At the PBE0-D3(BJ)//ωB97X-D3(BJ) level, the gas-phase dissociation GaFCl2 → GaCl2 + F (remark: not checked against measurements) shows a bond dissociation energy at 0 K of 4.99 eV. According to ωB97M-V//ωB97X-D3(BJ), the gas-phase dissociation Mo(iPrCp)2 → Mo(iPrCp) + iPrCp (remark: not checked against measurements) has a bond dissociation energy at 0 K of 5.59 eV. According to r2SCAN-D4//ωB97X-D3(BJ), gas-phase SiFCl2Br fragmenting into SiFClBr and atomic chlorine (remark: not checked against measurements) has a bond dissociation energy at 0 K of 4.62 eV. At the B2GP-PLYP-D3(BJ)//ωB97X-D3(BJ) level, gas-phase OsOCl2 fragmenting into OsCl2 and atomic oxygen (remark: not checked against measurements) shows a bond dissociation energy at 0 K of 6.01 eV. According to B2GP-PLYP-D3(BJ)//ωB97X-D3(BJ), the gas-phase dissociation CuCl(vtms) → Cu(vtms) + Cl (vtms: vinyltrimethylsilane) (remark: not checked against measurements) has a bond dissociation energy at 0 K of 5.20 eV. According to PBE0-D3(BJ)//ωB97X-D3(BJ), the gas-phase dissociation Ni(OH)(Me-amd) → Ni(Me-amd) + OH (Me-amd: N,N'-dimethylacetamidinato) (remark: not checked against measurements) has a bond dissociation energy at 0 K of 3.88 eV. At the ωB97M-V//ωB97X-D3(BJ) level, the gas-phase dissociation TiCl(OEt) → Ti(OEt) + Cl (remark: not checked against measurements; a ground state's spin is unsure) shows a bond dissociation energy at 0 K of 5.29 eV. At the ωB97M-V//ωB97X-D3(BJ) level, gas-phase SiF2 fragmenting into SiF and atomic fluorine (remark: not checked against measurements) shows a bond dissociation energy at 0 K of 6.67 eV. According to PBE0-D3(BJ)//ωB97X-D3(BJ), the gas-phase dissociation GeMe3(CF3) → GeMe2(CF3) + CH3 (remark: not checked against measurements) has a bond dissociation energy at 0 K of 3.39 eV. According to PBE0-D3(BJ)//ωB97X-D3(BJ), the gas-phase dissociation ZnMe(hfac) → Zn(hfac) + CH3 (hfac: hexafluoroacetylacetonato) (remark: not checked against measurements) has a bond dissociation energy at 0 K of 3.07 eV. According to CCSD(T)//ωB97X-D3(BJ), the gas-phase dissociation Al(allyl)2 → Al(allyl) + allyl (remark: not checked against measurements) has a bond dissociation energy at 0 K of 1.17 eV. At the CCSD(T)//ωB97X-D3(BJ) level, bond scission in a free Os(OH)3 molecule to form Os(OH)2 and OH (remark: not checked against measurements; includes a large, rough spin-orbit shift; a ground state's spin is unsure) shows a bond dissociation energy at 0 K of 3.45 eV.